Task: estimate the GGA-PBE result for rhombohedral Fe1 Ni1 in R-3m.
Answer: formation enthalpy 0.00 eV atom⁻¹

Q: What does GGA-PBEsol give for hexagonal Cd1 Ni1 Ti1 in P-62m?
A: The volume is 14.9 Å^3/atom.

Task: estimate the GGA-PBEsol result for tetragonal C1 Ge1 Sn2 in P-4m2 (at 6 GPa).
Answer: density of states within about 0.2 eV of the Fermi energy 0.160 states/eV per atom and mean Fermi speed 3.996 10⁵ m/s

Task: estimate the r²SCAN result for hexagonal B1 Bi1 Pd6 Tl1 in P-6.
Answer: formation enthalpy -0.18 eV atom⁻¹